Calculated properties

A Si atom (bonded to 3 Si at 2.32 to 2.36 Å; 2.1 Å from the defect's centre; 4.6 Å into the Si from the interface) at a Si vacancy (charge -2; 3.4 Å into the Si from the interface) in a stack of SiO2 on Si(001) (model 3) was studied in DFT-HSE06 (remark: one small model of the interface), where its IAO-derived net atomic charge q(Si) in the ground state equals -0.17 e.
the aqueous cleavage of the Sn-O bond of Sn(OH)3-OSn(OH)3 (a cluster model of SnO2) by HF2⁻ (6 further explicit waters, etchant at 1 mol/L, a path on which the metal first binds the new group) was studied in LC-ωPBE-D3(BJ)/SMD//B3LYP-D4 (remark: this method missed its lab check; includes the metal's uptake of water; the metal may hold too few waters; forms with a further bridge, which can be much lower, were left out), where its relative Gibbs energy of IM3 (bond unbroken, new non-aqua ligand on the metal center, separated reactants = 0, 25 °C) equals -104.5 kJ/mol and its relative Gibbs energy of the post-reaction complex (25 °C, separated reactants as zero) equals -145.6 kJ/mol.
A Ga atom (bonded to 4 O; 3.70 Å from the defect) at interstitial H (charge -1; as H on metal; nearest metals Zn at 1.7 Å, In at 1.8 Å, In at 2.6 Å, In at 3.3 Å and Ga at 3.7 Å) in non-crystalline In–Ga–Zn oxide with [In]:[Ga]:[Zn] = 3:2:1 was studied in HSE06 on r2SCAN geometries (remark: such values missed their lab check; a learned potential made the glass; usually not the lowest form at this charge), where its NQCC C_Q for Ga-71 equals 22.7 MHz.
Within harmonic transition-state theory on optB88-vdW//rev-vdW-DF2, adsorbed CH3C(CH)CH2 splitting into adsorbed CH3CCH2 and CH on the η2-CuAl(001) slab (Al/Cu-terminated, axes b < c < a) (remark: the same calculation in rev-vdW-DF2 missed its lab check on barriers) is found to have a log10(k1/s⁻¹), forward step, T = 200 °C of -11.6, a log10(k1/s⁻¹), forward step, T = 300 °C of -7.3, a log10(k1/s⁻¹), forward step, T = 400 °C of -4.4 and a log₁₀(k_−1/s⁻¹), reverse step, per site with θ = 1 for each reacting adsorbate, T = 300 °C of -0.8.
Within rev-vdW-DF2 with HSE06 band edges, the zinc interstitial (Zn_i) in Bi3SbTe6 [R-3m, no. 166] (ordered alloy, elemental reference states for all atomic chemical potentials) (remark: a lower state may be missing; not checked against measurements) is found to have a defect formation energy at mid-gap of 0.23 eV and a preferred defect charge q with the electron chemical potential at mid-gap of 2 e.
Sn on Si's site next to Te on Si's site in diamond cubic Si [Fd-3m] (net spin 0 μB at charge +2 and 1 μB at charge +1) was studied in DD-r2SCAN (remark: such values missed their lab check), where its relaxation energy in charge state +2, from the equilibrium geometry of charge state +1 equals 0.04 eV, its Huang–Rhys S of the final charge state +2 after a vertical transition at the geometry of charge state +1 equals 2.2, its ħω_eff, charge state q = +2, along the +2/+1 configuration coordinate equals 19 meV, its relaxation energy in charge state +1, from the equilibrium geometry of charge state +2 equals 0.03 eV, its Huang–Rhys S of the final charge state +1 after a vertical transition at the geometry of charge state +2 equals 2.0 and its ħω_eff, charge state q = +1, along the +2/+1 configuration coordinate equals 17 meV.
The etch step (*Ge)2(*GeF)GeF + HF(g) → (*Ge)2GeF2 + *GeHF (HF breaking the Ge-Ge dimer bond) on Ge(100)-(2×1), with one F on each dimer atom (1.28 nm² cell) was studied in HSE06-D3(BJ)//r2SCAN+rVV10 with a ωB97M-V cluster correction (remark: not checked against measurements), where its reactant adsorption energy (negative if bound) equals -0.49 eV.
Within CCSD(T)//PBE0-D3(BJ), the gas-phase reaction Cu(OEt) → Cu + OEt (remark: not checked against measurements; the program warned about an electronic state) is found to have a bond dissociation enthalpy (BDE) at 298 K of 266.9 kJ/mol.
the gas-phase dissociation MnCp(C2H4)(CO)2⁺ → Mn(C2H4)(CO)2 + Cp⁺ was studied in ωB97M-V//ωB97X-D3(BJ) (remark: not checked against measurements; the double hybrid and the other functionals disagree), where its dissociation energy at 0 K equals 5.29 eV.
the gas-phase dissociative ionization e⁻ + SbMe2(OiPr) → SbMe(OiPr)⁺ + CH3 + 2 e⁻ was studied in ωB97M-V//ωB97X-D3(BJ) (remark: not checked against measurements), where its thermodynamic threshold energy at 0 K equals 9.55 eV.
Within DFT-HSE06, a near-interfacial V_O center in the SiO2 (amorphous)/β-Ga2O3(-201) stack (1.3 Å deep in the a-SiO2 layer measured from interface 2, bonded to 2 Si) (remark: one site in one model; a metastable level; this method missed its lab check) is found to have a thermodynamic charge-state transition energy (+1/0) measured from the valence band top of amorphous SiO2 of 3.24 eV and a conduction band minimum of amorphous SiO2 minus the (+1/0) charge transition level of 4.23 eV.
Within HSE06-D3(BJ)//r2SCAN+rVV10, the reaction Hf* + F* + CH3OH(g) → Hf(OCH3)* + HF(g) at the added Hf atom (originally bonded to 6 F) on (100) HfF4 with one additional HfF4 unit (surface area of 1.52 nm² per cell) (remark: not checked against measurements) is found to have a ligand uptake energy (negative = exothermic) of 0.11 eV.